First-principles data

| compound | symmetry | system | functional | remark | result |
|---|---|---|---|---|---|
| KHTeO3 | P21/c | - | r2SCAN+rVV10 | - | ρ 3.65 g/cc; formation energy with respect to competing phases 62 meV/atom; E_coh 3.73 eV/atom |
| CeBiHf6Si8O32 | Cm | - | DFT-r2SCAN | - | ΔEf -3.23 eV/atom |
| Be3Ge2SiAs6 | Fdd2 | - | r2SCAN+rVV10 | - | elastic shear modulus 60 GPa; Young's modulus 145 GPa |
| Li4Sr4Sb3As | Pm | - | DFT-r2SCAN | - | total magnetic moment per atom 0.00 Bohr magnetons per atom |
| GdY2Sc2ZrO8(O2)2 | Cm | - | PBE0 | - | total magnetic moment per atom 0.00 Bohr magnetons per atom |
| PbO2 | P4/nmm | - | HSE06 with spin-orbit coupling | - | ΔEg (smallest vertical gap minus band gap, HSE06 with SOC) 0.00 eV; spin–orbit lowering of the HSE06 gap Eg 0.01 eV |
| Co8Ni | I4/mmm | - | DFT-r2SCAN | - | average volume per atom 10.8 Å3/atom |
| Mg3GaN | Pm-3m | (310) surface plane | r2SCAN+rVV10 | - | surface energy 1.25 J/m² |
| Ag4V2O7 | C2 | - | DFT-r2SCAN | - | average volume per atom 13.8 Å3/atom |
| Y2BiO2 | I4/mmm | (001) surface plane | DFT-r2SCAN | - | r2SCAN molecular adsorption energy of H2 -0.23 eV |
| LaCo2B2 | I4/mmm | - | DFT-r2SCAN | - | ΔEf -0.44 eV/atom |
| LiAs3O8 | P2_1/c | - | r2SCAN+rVV10 | - | elastic shear modulus 114 GPa; Young's modulus 282 GPa |
| Hf3TaNi4InSn3 | P-4m2 | - | DFT-r2SCAN | - | average volume per atom 18.4 Å3/atom |
| Sc5Ta3N10 | C2/m | (151) surface plane | DFT-r2SCAN | - | E_vac − E_VBM 4.37 eV |
| MgSnP2 | Pna2_1 | - | DFT-HSE06 | - | ΔEf -0.39 eV/atom |
| Mg6Ti9N16 | P2/m | Cu_i center | DFT-r2SCAN | may include the filling of a band | binding energy for single-Cu insertion -0.17 eV |
| AlOsNCl6 | Pc | - | r2SCAN+rVV10 | - | ρ 3.02 g/cc; formation energy with respect to competing phases 170 meV/atom; E_coh 3.69 eV/atom |
| hexagonal perovskite Ba5Ta4O15 | - | - | DFT-HSE06 | - | ΔEf -3.12 eV/atom |
| Pd20Te7 | R-3 | - | DFT-r2SCAN | −0.19 eV on another face | E_ads(H) from r2SCAN -0.59 eV |
| Li2MgSnSe4 | I-4 | (112) surface plane | r2SCAN+rVV10 | - | surface energy 0.65 J/m² |
| Te20O41 | P1 | - | B3LYP | - | average volume per atom 17.8 Å3/atom |
| Mg2RhGa | Fm-3m | (211) surface | r2SCAN+rVV10 | - | surface energy 1.10 J/m² |
| MgNiGa2 | Cmcm | - | DFT-r2SCAN | - | ΔEf -0.34 eV/atom |
| Ba2MgH2O2 | I4/mmm | K on Ba's site | the study of a defect (r2SCAN, against HSE06's band edges) | - | dopant formation energy at mid-gap 1.93 eV |